DFT results

N on C's site with added H near the interface of nitrided SiO2 on the polar faces of 4H-SiC, 6.4 Å into the 4H-SiC from interface 1, the Si face, (0001), of 4H-SiC against nitrided SiO2 by r2SCAN (remark: one site in one model; a metastable level in HSE06; the passivant doesn't stay bonded at the defect; the same calculation in HSE06 missed its lab check) → position of the +1/0 charge transition level relative to the valence-band maximum of 4H-SiC 0.09 eV